{"compound": "CeMgInBr6", "space_group": "P-31c", "method": "r²SCAN+U", "mean Bader charge (Ce) [e]": 2.00, "mean Bader charge (Mg) [e]": 1.72, "mean Bader charge (In) [e]": 0.79, "mean Bader charge (Br) [e]": -0.75}
{"compound": "La6MnTe2", "space_group": "P-62m", "method": "r²SCAN+rVV10", "mean Bader charge (La) [e]": 0.77, "mean Bader charge (Mn) [e]": -1.49, "mean Bader charge (Te) [e]": -1.56}
{"compound": "RuO(SO4)", "space_group": "C2/c", "method": "r2SCAN", "mean Bader charge (Ru) [e]": 1.98, "mean Bader charge (S) [e]": 4.09, "mean Bader charge (O) [e]": -1.21}
{"compound": "ScTaFe4", "space_group": "F-43m", "method": "r2SCAN", "mean Bader charge (Sc) [e]": 1.49, "mean Bader charge (Ta) [e]": 0.63, "mean Bader charge (Fe) [e]": -0.53}